Simulation summary

[r2SCAN ΔSCF on HSE06 geometries] monoclinic HfO2(001) on amorphous SiO2, Hf atom (bonded to 5 O at 2.07 to 2.31 Å and 1 Hf at 3.16 Å; 1.8 Å from the defect's centre; 1.6 Å into the monoclinic HfO2 from the interface) at an O vacancy (charge -1; spin moment 1 μB; 0.8 Å into the monoclinic HfO2 from the interface) in a stack (remark: atoms' shifts narrowly missed their lab check; one small model of the interface; the mean of any spin-split line; the frozen core made Hf's shifts 21% too large in test molecules): Hf 4f binding energy shift with respect to the same atom without the defect = -1.49 eV
[r2SCAN ΔSCF on HSE06+D3(BJ) geometries] a-HfO2/1L-WS2 heterostructure, Hf atom (bonded to 6 O at 2.06 to 2.36 Å; 2.1 Å from the defect's centre; 5.4 Å into the amorphous HfO2 from the interface) at an O vacancy (charge 0; 6.2 Å into the amorphous HfO2 from the interface) in a stack (remark: atoms' shifts narrowly missed their lab check; one small model of the interface; the frozen core made Hf's shifts 21% too large in test molecules): Hf 4f binding energy shift with respect to the same atom without the defect = -0.67 eV
[r2SCAN ΔSCF on HSE06 geometries] a-HfO2-coated a-InGa3Zn2O8, Hf atom (bonded to 1 F at 1.95 Å and 5 O at 1.98 to 2.40 Å; bonded to the added F; 0.6 Å into the amorphous HfO2 from the interface) at an O vacancy with added 2 F (charge 0; 1.4 Å into the amorphous InGa3Zn2O8 from the interface) in a stack (remark: atoms' shifts narrowly missed their lab check; one small model of the interface; includes a wider rearrangement of the stack; the frozen core made Hf's shifts 21% too large in test molecules): Hf 4f binding energy shift relative to the average inside the defect-free amorphous HfO2 = 0.27 eV
[r2SCAN ΔSCF on HSE06 geometries] a-HfO2-coated a-In3GaZn2O8, Hf atom (bonded to 7 O at 2.05 to 2.63 Å; 3.5 Å from the defect's centre; 2.4 Å into the amorphous HfO2 from the interface) at an O vacancy (charge +2; 0.4 Å into the amorphous HfO2 from the interface) in a stack (remark: atoms' shifts narrowly missed their lab check; one small model of the interface; includes a wider rearrangement of the stack; atoms move off their sites; the frozen core made Hf's shifts 21% too large in test molecules): Hf 4f binding energy shift with respect to the same atom without the defect = 0.46 eV